First-principles data

## cubic Al4NiY3 in #229
BEEF-vdW results
remark: doubtful: the cell and its end members may not have kept one structure
mixing enthalpy with respect to Pm-3m YAl and Pm-3m NiAl: 272.2 meV atom⁻¹

## tetragonal Al2NiY in #123
HSE12s results
remark: doubtful: it includes the strain energy of another functional's geometry
mixing enthalpy with respect to Pm-3m YAl and Pm-3m NiAl: 303.9 meV atom⁻¹

## cubic Al4Ni3Y in #229
PET-OMAD-S (machine-learned potential) results
remark: doubtful: the cell and its end members may not have kept one structure
mixing enthalpy with respect to Pm-3m YAl and Pm-3m NiAl: 527.8 meV atom⁻¹